Computed values

Compound  Space group  System  expt.  Theory  Elastic Debye temperature [K]
NaHTe  P2$_{1}$/m  -  -  DFT (r2SCAN)  164.3
K$_{2}$CdSnI$_{6}$  R3  -  -  DFT (r2SCAN)  106.0
B$_{4}$P$_{3}$As  Amm2  in the B$_{4}$P$_{3}$Sb lattice  -  DFT (r2SCAN)  900.4
Zr$_{4}$Ti$_{2}$VBi  Amm2  -  -  DFT-PBEsol  263.6
ordered Cd$_{0.375}$Zn$_{0.625}$S$_{0.75}$Te$_{0.25}$  P3m1  -  -  DFT (r2SCAN)  256.0
HfGeO$_{4}$  Cmmm  -  -  DFT (r2SCAN)  593.0
Zr$_{2}$OsSi$_{2}$  C2/m  -  -  DFT-PBEsol  444.6
CuCoSnSe$_{4}$  Imma  in the CuCoSnS$_{4}$ lattice  -  DFT (r2SCAN)  303.7
Cs$_{2}$Te$_{5}$  C2/m  -  -  DFT (r2SCAN)  115.2
MgRuGa  Amm2  -  -  DFT-PBEsol  413.3
GeSiO4  Cmmm  on the lattice of SnSiO4  -  DFT (r2SCAN)  755.5
Al$_{5}$Te$_{6}$  C2/m  -  -  DFT (r2SCAN)  274.9
ordered ZnHf$_{0.5}$Zr$_{0.5}$N$_{2}$  P2/m  -  -  hybrid DFT (HSE06)  405.7
TiRuFeAl  F$\bar{4}$3m  -  -  DFT-PBEsol  521.0
MnPt$_{5}$  Amm2  -  -  PET-OMat-S (machine-learned potential)  224.6
Nb$_{6}$Cr$_{5}$Ni  Immm  in the Nb$_{6}$Mo$_{5}$Ni lattice  -  DFT-PBEsol  311.4
NbPt$_{2}$  Fd$\bar{3}$m  -  -  DFT (r2SCAN)  357.3
ordered Mg$_{0.5}$Zn$_{0.5}$S$_{0.75}$Se$_{0.25}$  Cmm2  -  -  DFT-PBEsol  312.3
Sc3Au2Zn2In2  Cm  -  -  DFT-PBEsol  283.4
Pt3In  I4/mmm  -  Pt3In (Cu3Au type, Pm-3m): Debye temperature = 272 K (calorimetric, extrapolated to 0 K)  rev-vdW-DF2  226.2
CV$_{2}$  P$\bar{3}$m1  -  VC0.5 (alloy, orthorhombic, Pbcn): Debye temperature = 490 K (calorimetric)  DFT-PBEsol  613.7
α-Fe  -  -  Debye temperature = 470 K (α, bulk)  DFT-PBEsol  525.2
Lu$_{2}$Ir$_{5}$B$_{4}$  Fmmm  -  -  DFT-PBEsol  388.0
CuCoCl3Br  P1  -  -  PET-OMat-S (machine-learned potential)  132.8